CaRuO<sub>4</sub> (space group I4<sub>1</sub>/amd) / r²SCANh / calculated band gap 2.10 eV
Ag<sub>2</sub>SbGaSe<sub>4</sub> (space group Aem2) / M06 / calculated band gap 1.85 eV
MoSiO<sub>2</sub> (space group P3m1) / hybrid DFT (HSE06) / calculated band gap 0.00 eV
Mn<sub>2</sub>Ir<sub>5</sub>Rh<sub>5</sub> (space group Pmmm) / DFT (LDA) / calculated band gap 0.00 eV
Sr3Ga2O6 (space group R-3c) / DD-r²SCANH / calculated band gap 5.06 eV
In<sub>5</sub>AlAs<sub>3</sub>Sb<sub>3</sub> (space group Amm2) / HSE03 / calculated band gap 0.00 eV
C<sub>18</sub>H<sub>10</sub>Cl<sub>2</sub> (space group P-1) / rev-vdW-DF2 / calculated band gap 1.13 eV
SrAu<sub>2</sub>GeS<sub>2</sub>Se<sub>2</sub> (space group P2<sub>1</sub>2<sub>1</sub>2), P21212-type order, 54% pairs of dissimilar atoms / hybrid DFT (HSE06) (remark: doubtful: the cells may differ in a second way, such as a distortion that only some of them made, so their differences needn't come from the stated change) / calculated band gap 2.04 eV